Task: estimate the DFT-PBEsol result for Cs3La2ScS6 (Cm).
Answer: static permittivity 14.6

Q: What does r²SCAN+D3(BJ)-ATM give for α-cristobalite GeO2?
A: The static permittivity is 5.5.
In the lab, GeO2 (phase not stated) shows a static permittivity of 7.44 (in the basal plane, 298 K, infrared).

Q: What does DFT-PBEsol give for Al2S3 (Cc)?
A: The static permittivity is 8.1.

Q: What does DFT-r2SCAN give for Ba2SrH3O3Br3 (R3) (+1% strain applied along the [11-20] axis)?
A: The static permittivity is 8.8.